Crystal, Space group, System, Method, Remark, Result
a-GaZnO (Ga:Zn = 2:1), -, "O atom (bonded to 3 Ga; 2.48 Å from the defect) at interstitial H (charge -1; as H on metal; nearest metals Ga at 1.6 Å, Zn at 2.1 Å, Ga at 2.3 Å, Ga at 2.9 Å and Ga at 3.1 Å)", DFT-r2SCAN, such values missed their lab check; a learned potential made the glass; usually not the lowest form at this charge; includes a lasting rearrangement of the glass, nuclear quadrupole coupling constant C_Q of ¹⁷O -4.47 MHz; asymmetry ηQ of the quadrupole coupling tensor 0.80
wurtzite AlN, P63mc, "Ca on Al's site next to Si on Al's site, in its lowest form at each charge", DD-r2SCAN, not checked against measurements, "lowest principal value of the elastic dipole tensor for q = +1, EF = E_VBM (positive = expansive) 7.8 eV; elastic dipole tensor, middle principal component, q = +1, EF at VBM, positive if the defect expands the lattice 11.6 eV; highest elastic dipole principal value for the defect with charge +1, Fermi level at the top of the valence band (expansion positive) 14.8 eV"
gaseous EtC≡CEt, -, name: 3-hexyne, binary-encounter-Bethe (BEB) theory on G0W0 levels//ωB97X-D3(BJ), this method missed its lab check, maximum total electron ionization cross section σ_max 16.1 Å²
anatase TiO2 with 1 La for Ti and 1 interstitial Li in 16 formula units, -, "lowest arrangement found, stress-free, space group P1", HSE06 on r2SCAN+rVV10 geometries, not checked against measurements, calculated VBM–CBM gap 3.59 eV
MoI4 adsorbed on Si-terminated Mo3Si(110) precovered with 14.8 H per nm², -, 1.35 nm² of surface per periodic cell, r2SCAN+rVV10//rev-vdW-DF2, "the same calculation in rev-vdW-DF2 missed its lab check on clean surfaces; the layer rearranges into a higher form than its reference, and a lower one may exist; an adsorbed state may be short-lived", E_ads (negative if bound) -3.33 eV
a-InGaO (In:Ga = 1:1), -, "O atom (bonded to 1 In and 2 Ga; 2.83 Å from the defect) at an O vacancy (charge +2; the missing O was bonded to 1 In and 2 Ga; nearest metals In at 2.4 Å, Ga at 2.9 Å, In at 3.3 Å, Ga at 3.4 Å and Ga at 3.5 Å)", LAK on r2SCAN geometries, such values missed their lab check; a learned potential made the glass; includes a lasting rearrangement of the glass, nuclear quadrupole coupling constant C_Q of ¹⁷O 5.84 MHz
fivefold site of ScF3(100), -, "ligand transfer F* + SiHCl(CH3)2 → Cl* + SiHF(CH3)2, which hands Cl to a top Sc atom (originally bonded to 5 F), simulation cell with a 1.62 nm² cross-section parallel to the surface", r2SCAN+rVV10, -, qTS(Sc) of the reacting atom (Bader) 2.25 e; qTS(F) of the reacting atom (Bader) -0.84 e; qTS(Si) of the reacting atom (Bader) 2.93 e; qTS(Cl) of the reacting atom (Bader) -0.70 e
breakdown of Mo(CH2CHCH2)4* into Mo(CH2CHCH2)3* and CH2CHCH2* on an Mo(110) surface carrying a preadsorbed O layer of 11.4 atoms per nm², -, 1.75 nm² of surface per periodic cell, rev-vdW-DF2, the layer has a lower arrangement that the search missed, "breaking Mo-C bond distance at the TS 3.11 Å; ν‡ (magnitude of the imaginary frequency, fixed slab) 126 cm-1; net Bader charge of the adsorbate at the transition state -0.44 e; ZPE correction to the forward barrier -0.23 eV"
gaseous RuH(hfac)(CO)2, -, name: dicarbonyl(hexafluoroacetylacetonato)hydridoruthenium, ωB97M-V//ωB97X-D3(BJ), -, "energy of the relaxed cation relative to the cation at the neutral geometry -0.45 eV; E(anion, optimized) − E(anion, neutral geometry) -0.37 eV"
gas-phase ligand exchange Sc(Me-amd)Cp2 + SiH2Cl2 → ScCp2Cl + SiH2ClN(C(CH3)(NCH3))(CH3), -, "Me-amd: N,N'-dimethylacetamidinate", PW6B95-D3(BJ)//ωB97X-D3(BJ), not checked against measurements, singlet TS enthalpy at 298 K with respect to the isolated reactants (step 1 of 2) -18.4 kJ mol⁻¹
a-Ta2O5 with OH coverage of 4.7 nm⁻², -, "O atom (bonded to H and C; donating an H bond to O) of intact adsorbed acetic acid, adsorbed at an areal density of 0.79/nm²", r2SCAN ΔSCF on r2SCAN+rVV10 geometries, "not checked against measurements; one small patch, and a learned potential made the glass; the surface is metastable, as it has a lower form; at best metastable, as a reacted form is lower", "O 1s binding energy shift relative to O bonded to H and C in gas-phase AcOH -1.47 eV; O 1s CLS, initial-state component, relative to O bonded to H and C in AcOH(g) 0.26 eV; screening part of the O 1s BE shift vs. the O with H and C neighbors in gaseous AcOH -1.73 eV"
"thermal ALD of Ni2Al3 on Al-terminated Ni2Al3(10-11) from Ni(CH2CHCH2)2, then Al(CH3)3, then H2", -, "doses: 10 Pa for 2 s then 100 Pa for 10 s then 100 Pa for 10 s, with 5 s purges", a mean-field microkinetic model on rev-vdW-DF2 (worse than guessing on published processes), "this model missed its lab check; growth from the precursor alone may be false; the precursor already loosens a ligand as it lands; the model has no sink for the precursor's carbon, so any that stays limits growth; self-limited growth, with solid C favoured", net growth per cycle (GPC) of Al at 300 °C 0.83 atoms/nm²; net growth per cycle (GPC) of Ni at 300 °C 0.72 atoms/nm²
"Si(100)-(2×1), with one NH2 and one H on each dimer, and every NH2 on the same side of the row", -, "etch step (*Si)2(*SiH)Si(NH2) + H2O(g) + H2O(g) → (*Si)2Si(NH2)(OH) + *SiH2 + H2O(g) (H2O breaking the Si-Si dimer bond, with a second H2O as the proton's relay), 1.18 nm² cell", HSE06-D3(BJ)//r2SCAN+rVV10, r2SCAN+rVV10 missed its lab check on barriers; the saddle may be that of another motion, activation energy Ea with respect to the adsorbed reactant state 1.69 eV; ΔETS vs. isolated reactants 0.60 eV; reverse activation energy relative to the adsorbed products 1.96 eV
exit-channel complex of the gas-phase BBr3 + Al(C2H5)3 → BBr2CH2CH3 + Al(C2H5)2Br ligand exchange, -, calculated as a singlet, ωB97M-V//ωB97X-D3(BJ), not checked against measurements, 298 K enthalpy referenced to the isolated reactants -191.5 kJ mol⁻¹
"ε-TaN(10-11), N-terminated, with one N at 2.4 Å depth replaced by Mg", -, Mg shifts off the site during geometry optimization, BEEF-vdW on rescaled rev-vdW-DF2 geometries, "the same calculation in rev-vdW-DF2 missed its lab check on pure metals; metastable, as the impurity lies over 1 eV lower away from the site", "substitution energy E_sub, Mg on N site, μ_Mg = μ(bulk Mg), μ_N = μ(NH3, gas) − 3/2 μ(H2) 7.91 eV"
clean GaN(10-10), -, "C atom (bonded to 3 H, and to Ga of the surface) of intact adsorbed AlMe3, adsorbed at an areal density of 1.01/nm²", PBEsol ΔSCF on r2SCAN+rVV10 geometries, "its lab check passed, but had no case like this; partly dissociated, with a bond stretched by over 18%; at best metastable, as a reacted form is lower", "C 1s BE (vs. E_vac of the adsorbate-free surface, one-point calibration to experiment) 289.32 eV"